DFT results

| formula | space group | system | method | remark | result |
|---|---|---|---|---|---|
| ZrWS2Te2 | P3m1 | at 6 gigapascals | HSE06 | - | mean density of states in a window of roughly ±0.2 eV centred on E_F 0.276 states/eV per atom |
| CdIn2SnN4 | I-42m | - | PBEsol | - | average volume per atom 15 Å3/atom |
| MgCdO2 | R-3m | - | vdW-DF-cx | - | average volume per atom 11 Å3/atom |
| TaVPd10 | C2/m | - | PBEsol | without LO-TO splitting | top zone-centre optical mode 241 cm⁻¹ |